the gas-phase dissociation Zr(CH2SiMe3)Cl3⁻ → Zr(CH2SiMe3)Cl2 + Cl⁻ / ωB97M-V//ωB97X-D3(BJ) (remark: not checked against measurements) / energy change on dissociation at 0 K: 2.85 eV